Computed values

When CaZnGa2 in R-3m is calculated with HSE06, the elastic Debye temperature is 307.1 K.

When Ba2Ga2O5 (barium gallium oxide) in C2/m is calculated with PBEsol, the elastic Debye temperature is 378.2 K.

When Ti2SnN (titanium tin nitride) in R-3m is calculated with PBEsol, the elastic Debye temperature is 418.1 K.

When RbKZnO2 (rubidium potassium zinc oxide) in I4mm is calculated with PBEsol, the elastic Debye temperature is 233.9 K.

When CGeSi4 in Imm2 is calculated with PET-OMAD-S (machine-learned potential), the elastic Debye temperature is 553.7 K.

We ran PBEsol on CsInTe2 (cesium indium telluride) in I-4m2 and found that its elastic Debye temperature is 148.9 K.

When NaCuS in P63/mmc is calculated with PBEsol, the elastic Debye temperature is 349.0 K.

We ran HSE06 on the Hf-Ag-Zn-In compound HfAgZnIn in P4mm and found that its elastic Debye temperature is 257.2 K.